Calculated properties

When a monolayer of NbOBr<sub>2</sub> isostructural with NbOI<sub>2</sub> (at +4% biaxial strain, uniform polarization reversal at fixed lattice, s is the path length over all atoms) is calculated with r²SCAN+rVV10 (remark: not checked against measurements), the polar displacement of the metals along the metal-oxygen chain axis at s = 0.09 Å is 0.22 Å, the polar displacement of the metals along the metal-oxygen chain axis at s = 0.15 Å is 0.19 Å, the polar displacement of the metals along the metal-oxygen chain axis at s = 0.25 Å is 0.12 Å, the polar displacement of the metals along the metal-oxygen chain axis at s = 0.39 Å is 0.03 Å and the polar displacement of the metals along the metal-oxygen chain axis at s = 0.48 Å is 0.00 Å.